Computed values

Formula	System	Theory	Remark	Infrared intensity gained (per cell, as that of one line of the same height) [km/mol]
α-quartz SiO2(10-10) (7.6 vicinal silanols nm⁻²)	gain peak (mostly the O-H stretch of hydrogen-bonded OH bonded to Hf and Si; the lower in wavenumber of 2 such) in the infrared difference spectrum (after less before, reacting groups only, field normal to the surface, 20 cm-1 line width) of the step O-H* + HfCl4 → O-HfCl3* + HCl, 1.3 nm² surface cell	r2SCAN+rVV10	not checked against measurements; the product may have lower forms	2.9